DFT results

C2CsO4Rb in Pmc2_1; r2SCAN+rVV10; shear modulus μ: 10 GPa; modulus of elasticity: 26 GPa